First-principles data

| formula | symmetry | system | method | remark | result |
|---|---|---|---|---|---|
| Pb5Mg2S7 | C2/m, no. 12 | Va_S^0 (site 3 of 4), supercell size: 42 atoms | DFT-PBEsol | - | theoretical gap between filled and empty levels 0.197 eV |
| ordered Ga0.875Al0.125N | P3m1, no. 156 | C_N (site 6 of 8), x_C = 12.5% | hybrid DFT (HSE06) | - | theoretical gap between filled and empty levels 0.000 eV |
| stannite-type copper zinc tin sulfide | - | Ti_Cu, 1 out of 8 | DFT-PBEsol | doubtful: the moment doesn't fit the electron count, so bands are partly filled on this k-mesh | theoretical gap between filled and empty levels 0.000 eV |
| In2S3 | R-3c | As substituting for S, 1 in 18 | DFT-PBEsol | doubtful: the moment doesn't fit the electron count, so bands are partly filled on this k-mesh | theoretical gap between filled and empty levels 0.000 eV |
| CoAsO4 | Pnc2, no. 30 | Va_Co^0, supercell size: 48 atoms | hybrid DFT (HSE06) | - | theoretical gap between filled and empty levels 1.982 eV; net spin moment of the cell 3 μB; largest spin moment on one atom 0.839 μB |
| ordered Cd0.25Zn0.75S0.75Te0.25 | P3m1, no. 156 | Cu_Cd (next to 1 S and 3 Te), 1 out of 6 | DFT (r2SCAN) | - | theoretical gap between filled and empty levels 0.000 eV |
| GaIn2As3 | R3, no. 146 | Hf_In (site 2 of 2), 1 out of 8 | DFT (LDA) | - | theoretical gap between filled and empty levels 0.000 eV |
| GaCsS3 | P21/c, no. 14 | Ga_i^0, supercell size: 40 atoms | GW (G0W0@r²SCAN) | - | theoretical gap between filled and empty levels 1.859 eV |